Simulation summary

Formula; Space group; System; Functional; Remark; Quadrupole coupling eQVzz/h of ⁷⁵As [MHz]; Net spin on the atom (in its Voronoi cell) [electrons]
zincblende gallium arsenide; No. 216; Si_Ga–V_As pair, charge +1, spin 1/2, about Cs symmetry, nucleus: As with 4 Ga at 2.44 to 2.50 Å, 6.13 Å from the atom with the most spin, mean of 2 alike; PBEsol on HSE06 geometries; this charge is never the stable one; 28.9; 0.031